{"compound": "third transition state in the aqueous oxidation of the Si-Ge bond of SiH(OH)2-GeH3 (a cluster model of SiGe) by H2O2", "system": "3 further explicit waters, etchant at 1 mol/L, multistep oxidation; at this point: Ge-O forms, Si-Ge breaks, O-O breaks and H transfer", "method": "ωB97M-V/SMD//B3LYP-D4", "Si-Ge WBO (bond to leaving group)": 0.63, "intrinsic atomic orbital partial charge on the central silicon atom [e]": 1.39, "IAO-derived partial atomic charge on the Ge being displaced [e]": 0.12}
{"compound": "first intermediate in the aqueous cleavage of the Si-Ge bond of SiH(OH)2-GeH3 (a cluster model of SiGe) by F⁻", "system": "3 further explicit waters, etchant at 1 mol/L, associative path; at this point: adduct", "method": "ωB97M-V/SMD//B3LYP-D4", "Si-Ge WBO (bond to leaving group)": 0.87, "intrinsic atomic orbital partial charge on the central silicon atom [e]": 1.33, "IAO-derived partial atomic charge on the Ge being displaced [e]": 0.10, "Si-F WBO (newly formed bond)": 0.42}